Simulation summary

hcp Ru(0001) dosed at random with Cl to 4.0 atoms/nm² and then annealed, mean of 2 realizations, slab cross-section 101 Å² by LAK + Boltzmann transport (remark: the same calculation in r2SCAN missed its lab check; the samples are probably one ordered structure) => 1 − p, with p the Fuchs specularity parameter (0 for specular reflection) 0.414, surface-scattering contribution to the resistivity–thickness product per surface, thick-film limit 2.97 μΩ cm nm
HCOOH adsorbed on the amorphous Al₂O₃ surface carrying 7.2 OH per square nanometre, coverage 0.90 per nm², reacted: split into CHO2 (on Al) and H (on O), 1 O-H bond opened by rev-vdW-DF2//r²SCAN+rVV10 (remark: not checked against measurements; one small patch, and a learned potential made the glass; the surface is metastable, as it has a lower form; other products may be lower) => energy of reactive adsorption from the gas phase, negative for exothermic adsorption -1.29 eV
BPSG with an atomic ratio B:P:Si = 3:2:14 (modeled as Si₂₈B₆P₄O₇₅), reaction P=O + NH3 → P(NH2)-OH of one molecule with one P=O bond, selected typical bond: 1.45 Å, bonds from target P to O: 1.45, 1.57, 1.57 and 1.60 Å, coordination of the double-bond O: 1 P by r²SCAN+rVV10 (remark: this method missed its lab check on reaction energies; the glass is a bond-switching model) => energy change on reaction, starting from the free gas and the gas-free glass (negative when favoured) 0.66 eV
the gas-phase silylation Al(C2H5)3 + Si2H6 → Al(C2H5)2(SiH3) + SiH3CH2CH3 by ωB97M-V//ωB97X-D3(BJ) (remark: not checked against measurements) => enthalpy of the singlet transition state relative to the separated reactants at 298 K 117.5 kJ mol⁻¹
wurtzite gallium mononitride, Ge_Ga-V_Ga complex, lowest-energy configuration for each charge state by r²SCAN (remark: not checked against measurements) => algebraically smallest eigenvalue of Pij, the elastic dipole tensor, in the -2 charge state with EF at the valence-band edge (positive if the crystal expands) 0.1 eV, intermediate principal value of the elastic dipole tensor (positive = expansive) for charge state -2, Fermi level at the VBM 0.6 eV, P1 in the -2 charge state for EF = Ev (elastic dipole principal values ordered P1 ≥ P2 ≥ P3, positive for dilatation of the crystal) 4.9 eV
Ce replacing Al at the 180° (101̄0) DW in wurtzite-phase AlN, zigzag inversion domain boundary (IDB*), charge state q = +1, one defect per 93 Å² of wall, planar wall motion by r²SCAN+rVV10 (remark: not checked against measurements; uncorrected for its images' field, which can attract the wall) => ΔE‡ of the domain-wall step through the defect, easier direction 2.870 eV, ΔE‡ of the domain-wall step through the defect, harder direction 2.986 eV, highest overall energy barrier for domain-wall motion past the defect in the easier direction 3.177 eV, overall barrier to wall passage through the defect, higher-barrier direction 3.213 eV
β-Si₃N₄(0001) slab terminated by 6.0 NH₂ and 6.0 NH per square nanometer of surface, N atom (in C4H14HfN3; bonded to 2 H and Hf; accepting an H bond from N) of the adsorbed product of the step N-Hf(NMe2)3* + NH3 → N-Hf(NH2)(NMe2)2* + HNMe2 (earlier: Hf(NMe2)4 binds at N-H and loses NMe2 as HNMe2), adsorbate coverage of 0.67 per nm² by r²SCAN on r²SCAN+rVV10 geometries (remark: the product may have lower forms) => atoms-in-molecules (AIM) charge on N in the ground state -1.40 e, Bader charge on N in the core-hole state, including the charge of the hole -1.26 e, extra electrons in the adsorbate's Bader volumes with the core hole relative to the ground state (overestimate of charge transfer) 0.17
gas-phase reaction [Al(NH2)3]2 → 2 Al(NH2)3 by a collision-limit estimate on r²SCAN-D4//PBE0-D3(BJ) (remark: not checked against measurements; a structure keeps a stray imaginary mode) => log10 of an upper bound on the high-pressure rate constant in s⁻¹ at 200 °C -5.1, log10 of an upper bound on the high-pressure rate constant in s⁻¹ at 300 °C -0.9, log10 of an upper bound on the high-pressure rate constant in s⁻¹ at 400 °C 2.0
OH-terminated amorphous SiO₂ (4.1 OH nm⁻²), reaction BuCCH → C6H10(HO)* (in which the surface's Si-O bond parts, with what it took from the surface in brackets; BuCCH = 1-hexyne), lateral cell area 1.45 nm², under 10 Pa of gas by transition-state theory on HSE06-D3(BJ)//r²SCAN+rVV10 (remark: r2SCAN+rVV10 missed its lab check on sticking probabilities; one patch of a glass that a learned potential made; the slab has a lower form; with estimated vibrations) => log10 of the net rate per site in s⁻¹ at 150 °C, for this reaction in the absence of competing ones -18.9, log10 of the net rate per site in s⁻¹ at 250 °C, for this reaction in the absence of competing ones -15.6, log10 of the net rate per site in s⁻¹ at 350 °C, for this reaction in the absence of competing ones -13.3, log10 of the net rate per site in s⁻¹ at 450 °C, for this reaction in the absence of competing ones -11.6
α-Ga2O3 (R-3c), interstitial As by r²SCAN => nearest-neighbour distance dNN of As (neighbour: O), charge +3 1.78 Å, nearest-neighbour distance dNN of As (neighbour: O), charge +1 1.90 Å
amorphous Ga-Zn oxide (Ga:Zn = 1:5), Zn atom (neighbours O at 1.92, 1.97 and 2.00 Å; H at 1.67 Å; nearest metal Zn at 2.97 Å; 1.67 Å from the defect) at an O vacancy holding one H (charge +1; as H on metal; the missing O was bonded to 4 Zn; nearest metals Zn at 1.7 Å, Zn at 2.1 Å, Zn at 2.8 Å, Zn at 3.2 Å and Zn at 3.6 Å) by LAK on r²SCAN geometries (remark: such values missed their lab check; a learned potential made the glass; includes a lasting rearrangement of the glass) => ⁶⁷Zn quadrupolar coupling constant C_Q 11.2 MHz, asymmetry parameter η of the electric field gradient tensor 0.64
the gas-phase dissociative electron attachment e⁻ + SiCl(NH2) → SiCl⁻ + NH2 by CCSD(T)//ωB97X-D3(BJ) (remark: not checked against measurements) => minimum energy thermochemically required for the reaction at 0 K 3.26 eV
aqueous [RuOF3(OH)(H2O)], octahedral, singlet by ωB97M-V/SMD//B3LYP-D4 with 12 explicit outer waters (remark: a closed shell was kept, though an open one is lower) => intrinsic atomic orbital charge summed over the explicit outer waters 0.24 e
P(NH₂)₃(g) dissociating to P(NH₂)₂(g) and NH₂(g) by r²SCAN-D4//ωB97X-D3(BJ) (remark: not checked against measurements) => dissociation energy at 0 K 3.25 eV
amorphous InGaZnO4 of low density (4.75 g/cm³), In atom (bonded to 5 O; 2.82 Å from the defect) at interstitial H (charge +1; as a hydroxyl; nearest metals Zn at 2.5 Å, Ga at 2.6 Å, Zn at 2.6 Å, In at 2.6 Å and In at 2.8 Å) by LAK on r²SCAN geometries (remark: such values missed their lab check, which had only other elements; a learned potential made the glass) => indium-115 quadrupolar coupling C_Q 101 MHz
the gas-phase dissociative electron attachment e⁻ + AlMe3(C2H4) → AlMe3⁻ + C2H4 by ωB97M-V//ωB97X-D3(BJ) (remark: not checked against measurements) => minimum energy thermochemically required for the reaction at 0 K 0.50 eV
amorphous oxide of In and Zn in the atomic ratio 1:5, O atom (neighbours Zn at 2.00 Å (which has 4 O), Zn at 2.00 Å (3 O), Zn at 2.03 Å (4 O), In at 2.19 Å (6 O); 2.61 Å from the defect) at interstitial H (charge -1; as H on metal; nearest metals Zn at 1.7 Å, Zn at 1.7 Å, In at 2.7 Å, In at 3.0 Å and Zn at 3.0 Å) by LAK ΔSCF on r²SCAN geometries (remark: not checked against measurements; a learned potential made the glass; usually not the lowest form at this charge; without the cell's charged background, about 0.2 eV higher per unit of positive charge) => XPS chemical shift ΔEb of the O 1s level relative to its mean in the defect-free film -0.25 eV
scandium-doped wurtzite GaN (41.7% of cation sites), (0001) film, +2% epitaxial strain, one Ga₂₈Sc₂₀N₄₈ SQS supercell by HSE06 on r²SCAN+rVV10 geometries (remark: this method missed its lab check) => calculated band gap (counting any defect levels) 3.47 eV
non-crystalline AlOF, ligand transfer F* + Hacac → acac* + HF, which hands acac to a top Al atom (originally bonded to 4 F and 2 O), 1.39 nm² surface cell by ωB97M-V//r²SCAN+rVV10 (remark: not checked against measurements; one site of one small amorphous model; other bonds change too; the product has a lower form; the starting site has a lower form) => overall reaction energy, separated reactants to separated products 0.13 eV
Si-Si scission by H2O(l) (Si model cluster: Si(SiH₃)F₂-SiH₃), associative mechanism, in pure water, 3 extra water molecules treated explicitly by DLPNO-CCSD(T)/CBS//B3LYP-D4 plus ωB97M-V/SMD solvation (remark: this method missed its lab check; in ωB97M-V/SMD it lies below a neighboring minimum, so is no barrier from that side) => G(TS3, 3 H transfers) − ΣG(isolated reactants) at 25 °C 81.1 kJ mol⁻¹
PdAsS (P2₁3), r²SCAN geometry by LAK => ρ₀λ product (constant mean free path approximation) 24.5 ×10⁻¹⁶ Ω m²
Al₈Mo₃ (C2/m), Alᵢ, unit cell angle β = 101° by GGA-PBEsol (remark: the same calculation in r2SCAN missed its lab check on diffusion in compounds; the path runs obliquely to this direction) => migration energy Em (∥ c) 1.26 eV, activation energy for diffusion along c (formation + migration), stoichiometric crystal at 300 °C 5.07 eV
NiSi (nickel monosilicide) (Pnma), MnP structure with b < a < c, under uniaxial tensile stress in the [010] direction by r²SCAN (remark: not well converged with the k-mesh, so an early peak may not be real) => true stress at 1% tensile strain 1.08 GPa, true stress at 2.5% tensile strain 2.85 GPa, true stress at 5% tensile strain 6.00 GPa, true stress at 7.5% tensile strain 9.87 GPa, true stress at 8.8% tensile strain 11.5 GPa, true stress at 10% tensile strain 12.1 GPa
gas-phase ion-pair formation e⁻ + Ir(Me-amd)(C2H4) → Ir(Me-amd)⁻ (rearranged) + C2H4⁺ + e⁻, Me-amd: N,N'-dimethylacetamidinato by r²SCAN-D4//ωB97X-D3(BJ) (remark: not checked against measurements; includes a large, rough spin-orbit shift) => minimum energy thermochemically required for the reaction at 0 K 12.03 eV